compound; space group; functional; surface energy by the RPA [J/m²]
Ni2TaGa; Fm-3m; RPA on RPBE's orbitals, for r2SCAN's lowest face; 2.31
Sc-Ru-Al compound ScRuAl; P4/nmm, no. 129; RPA on RPBE's orbitals, for r2SCAN's lowest face; 1.00
Ti-Nb-Mo compound TiNbMo; Fmm2, no. 42; RPA on RPBE's orbitals, for r2SCAN+rVV10's lowest face; 2.28
scandium indium sulfide Sc2InS; R-3m, no. 166; RPA on RPBE's orbitals, for r2SCAN+rVV10's lowest face; 0.99
B2 NiGa; Pm-3m, no. 221; RPA on RPBE's orbitals, for r2SCAN's lowest face; 1.36
Ru2NbAl; Fm-3m; RPA on RPBE's orbitals, for r2SCAN+rVV10's lowest face; 3.05
La-Ni-Ag compound La2Ni2Ag; Cmmm, no. 65; RPA on RPBE's orbitals, for r2SCAN+rVV10's lowest face; 1.01
zinc-blende AlP; F-43m; RPA on RPBE's orbitals, for r2SCAN+rVV10's lowest face; 1.14
D022 WNi3; -; RPA on RPBE's orbitals, for r2SCAN's lowest face; 2.77
MgMoB4; P6/mmm; RPA on RPBE's orbitals, for r2SCAN+rVV10's lowest face; 1.90
molybdenum chromium aluminum boride MoCrAl2B2; Amm2, no. 38; RPA on RPBE's orbitals, for r2SCAN's lowest face; 1.83
hafnium indium carbide MAX phase; P6_3/mmc, no. 194; RPA on RPBE's orbitals, for r2SCAN's lowest face; 1.96
rock-salt magnesium selenide; -; RPA on RPBE's orbitals, for r2SCAN's lowest face; 0.48
NaBiTe2; R-3m; RPA on RPBE's orbitals, for r2SCAN+rVV10's lowest face; 0.32
cubic titanium trialuminide; -; RPA on RPBE's orbitals, for r2SCAN's lowest face; 1.12
CsCl-type AgZn; -; RPA on RPBE's orbitals, for r2SCAN's lowest face; 1.21
B2 LuAu; Pm-3m, no. 221; RPA on RPBE's orbitals, for r2SCAN's lowest face; 1.35
Os-Al compound OsAl; Pm-3m, no. 221; RPA on RPBE's orbitals, for r2SCAN+rVV10's lowest face; 2.81